Formula	Space group	Theory	Formation energy from the elements [eV per atom]
Zn2CdS3	Cmc21	SevenNet-0+D3(BJ) (machine-learned potential)	-0.80
SnGeP4Te8	C2/m	rev-vdW-DF2	0.07